Simulation summary

We ran HSE06+BSE on tetragonal SrNbNO2 [No. 108] and found that its refractive index at λ = 589 nm from the Bethe–Salpeter equation is 2.382. We ran PBEsol on orthorhombic Cs4PdPtH4 [No. 65] and found that its computed bandgap energy is 1.18 eV.